Simulation summary

ordered Si0.25Ge1.75Mo in Pm, biaxially strained by +1.5% in the (001) plane | PBEsol | cell volume per atom 15.6 Å³ per atom
TaGe in P63/mmc, P = 4 GPa, initial structure type NiAs | PBEsol | cell volume per atom 16.1 Å³ per atom